Simulation summary

compound	symmetry	case	theory	result	lab value
α-NaFeO2-type SrHfN₂	R-3m	-	r²SCAN+rVV10	E_form -1.68 eV atom⁻¹	-
wurtzite ZnS	P63mc	-	r²SCAN's harmonic phonons	band-gap ZPR (fixed lattice, r2SCAN phonons) -103 meV; vibrational correction to E_g at 300 K and fixed lattice constants from r2SCAN lattice dynamics -196 meV	-
Hf₃Ta₃C₅	Cm	Cu as a dilute alloying solute	r2SCAN meta-GGA	solution energy of Cu 3.39 eV; heat of solution of copper at its solubility limit 3.39 eV; relaxation volume of the Cu solute -1.6 Å^3; ΔH_sol(saturation) − ΔH_sol(elemental reference) 0.00 eV	-
Sr7Pb2Ta2N6	C2	-	r2SCAN meta-GGA	volume per atom 23.7 Å³/atom	-
Cr3Pt2N2	P-3m1	-	r2SCAN meta-GGA	bulk modulus K 226 GPa	-
Nb₈Co₂Al₉	P-6m2	-	r2SCAN meta-GGA	modulus of rigidity (G) 109 GPa; elastic modulus 269 GPa	-
Cu₂Pa₄O₁₁	C2/c	-	HSE06 hybrid DFT	magnetization M 0.00 μB/atom	-
Pd₆AsS	Pmc2₁	-	HSE06 hybrid DFT	energy relative to the most stable decomposition products 39 meV per atom	-
Ti₂RuIr	P4/mmm	-	r2SCAN meta-GGA	calculated bandgap energy 0.00 eV	-
NiRu₃Sb₈	P2/m	neutral V_Ni, Ni-rich	r2SCAN meta-GGA	formation energy 1.72 eV	-
ErOF	Pnma	(100) surface	r2SCAN meta-GGA	surface energy σ 1.01 J m⁻²	-
Cr2GeO6	Pmn21	-	r2SCAN meta-GGA	bulk modulus K 253 GPa	-
Ba2AlSe3	C2/m	-	r²SCAN+rVV10	magnetization M 0.00 μB/atom	-
GeSi2O6	C2	-	r²SCAN+rVV10	energy of the next band above the CBM at the same k-point, relative to the CBM 3.78 eV; smallest separation ΔE_min to the next band for near-edge hole states 0.08 eV; smallest principal effective mass of holes 3.34 m₀; hole effective mass in the heaviest direction 12 m₀; abs(E_v↑ − E_v↓) 0.00 eV; splitting between the top two valence bands at the VBM 0.32 eV	-
KLi2NbS4	I-42m	-	r²SCAN+rVV10	magnetization M 0.00 μB/atom	-
TlGa₂₅SbAs₂₅	R3	-	r²SCANh	E_form -0.44 eV atom⁻¹	-
TaC	P63/mmc	(10-12) surface	r2SCAN meta-GGA	E_vac − E_F 3.78 eV	TaC (Fm-3m): work function 3.93 eV (298 K)
Cs₂LuYSi₂S₈	C2	-	HSE06 hybrid DFT	calculated bandgap energy 3.55 eV	-
Li11GaMo6O24	P1	-	HSE06 hybrid DFT	calculated bandgap energy 3.55 eV	-
(112) Zr₅O₂ surface	C2/c	-	r2SCAN meta-GGA	surface energy σ 1.75 J m⁻²	-
YAu₃Zn₂	P-3m1	-	r2SCAN meta-GGA	modulus of rigidity (G) 34 GPa; elastic modulus 92 GPa	-
Pb₃HfO₈	P2	-	r2SCAN meta-GGA	density 9.65 g/cc; energy relative to the most stable decomposition products 21 meV per atom; cohesion energy 4.78 eV atom⁻¹	-
Sc3Hf2N	P63/mmc	-	r2SCAN meta-GGA	volume per atom 19.9 Å³/atom	-
LiCu₅Pt₆O₁₂	P2/m	-	r2SCAN meta-GGA	E_form -0.73 eV atom⁻¹	-